{"formula": "ordered In0.75Ga0.25P0.75As0.25", "sg": "Cm, No. 8", "case": "Zn_In (site 2 of 3), sublattice concentration 1/12", "xc": "PBEsol", "theoretical largest Eg near the Fermi energy [eV]": 0.480, "theoretical E_LUMO − E_HOMO [eV]": 0.000}